Computed values

Q: What does PBEsol on HSE06 geometries give for tantalum substituting for silicon (Ta_Si) in 4H-silicon carbide (P63mc) (4H polytype, charge 0, spin 1/2, on the quasi-cubic site of Si, about C1 symmetry) (remark: not fully relaxed)?
A: The net spin on all the C atoms is 0.24 electrons, the net spin on all the Si atoms is 0.29 electrons and the net spin on all the Ta atoms is 0.47 electrons.